Computed values

DFT (r2SCAN) run on zinc-blende CdS, shear strain of +4.5% between the [110] and [001] directions finished: avg. NN distance rNN = 2.543 Å, min. Cd–1NN distance = 2.543 Å, d_max from Cd to its first coordination shell = 2.555 Å
DFT (r2SCAN) run on ZnRh2 [Fd-3m], on the lattice of MgRh2 finished: avg. NN distance rNN = 2.706 Å, average of the 16 shortest interatomic distances from the Zn site = 3.034 Å
DFT (r2SCAN) run on Sn4SSe2Te [C2/m, No. 12], with the lattice vectors of Pb4SSe2Te finished: avg. NN distance rNN = 2.996 Å, average of the 6 shortest interatomic distances from the Sn site = 3.111 Å
DFT (r2SCAN) run on MgCu2SiSe4 [Pmn21], +2.25% shear strain between [010] and [100] finished: avg. NN distance rNN = 2.357 Å, min. Si–1NN distance = 2.295 Å, d_max from Si to its first coordination shell = 2.302 Å
hybrid DFT (HSE06) run on MgSn2S2Se [I4/mmm], on the lattice of MgPb2S2Se finished: avg. NN distance rNN = 2.643 Å, average of the 6 shortest interatomic distances from the Sn site = 2.991 Å
DFT (r2SCAN) run on LaZn2Al2 [P4/mmm], on the lattice of SrZn2Al2 finished: avg. NN distance rNN = 2.722 Å, average of the 16 shortest interatomic distances from the La site = 3.400 Å
DFT (r2SCAN) run on GaAl2CuLa [I4mm, No. 107], biaxially strained by +3% in the (001) plane, cell otherwise fixed finished: avg. NN distance rNN = 2.636 Å, min. Al–1NN distance = 2.496 Å, d_max from Al to its first coordination shell = 3.088 Å
DFT (r2SCAN) run on Zr3Zn [Pmmn, No. 59], with the lattice vectors of MgZr3 finished: avg. NN distance rNN = 3.104 Å, average of the 12 shortest interatomic distances from the Zn site = 3.173 Å
hybrid DFT (HSE06) run on Hf2BiNaO6 [Imm2, No. 44], ε = +2% along [001], all other strain components zero finished: avg. NN distance rNN = 2.117 Å, min. Bi–1NN distance = 2.280 Å, d_max from Bi to its first coordination shell = 2.819 Å
DFT (r2SCAN) run on TaV2W3C3 [P3m1], on the lattice of TaNb2W3C3 finished: avg. NN distance rNN = 2.127 Å, average of the 3 shortest interatomic distances from the V site = 2.083 Å
DFT (r2SCAN) run on Y2N [R-3m, No. 166], with the lattice vectors of In2N finished: avg. NN distance rNN = 2.329 Å, average of the 3 shortest interatomic distances from the Y site = 2.329 Å
DFT (r2SCAN) run on Pt3Mg3Ge [R-3m, No. 166], with the lattice vectors of Mg3Rh3Ge finished: avg. NN distance rNN = 2.602 Å, average of the 12 shortest interatomic distances from the Pt site = 2.764 Å
DFT (r2SCAN) run on Be2SSe [P-4m2], +1.6% uniaxial strain along [110], other dimensions held finished: avg. NN distance rNN = 2.167 Å, min. Be–1NN distance = 2.148 Å, d_max from Be to its first coordination shell = 2.225 Å
DFT (r2SCAN) run on Li2PdBa [R-3m, No. 166], with the lattice vectors of BaPdAg2 finished: avg. NN distance rNN = 2.850 Å, average of the 10 shortest interatomic distances from the Li site = 3.058 Å
DFT (r2SCAN) run on Al3GaAs2Sb2 [P3m1, No. 156], shear strain of +2.25% between the [0001] and [11-20] directions finished: avg. NN distance rNN = 2.519 Å, min. Al–1NN distance = 2.472 Å, d_max from Al to its first coordination shell = 2.670 Å
DFT (r2SCAN) run on AuSr2As [R3m, No. 160] finished: avg. NN distance rNN = 3.139 Å, cell length a = 4.526 Å, c lattice constant = 22.47 Å, average of the 6 shortest interatomic distances from the Sr site = 3.222 Å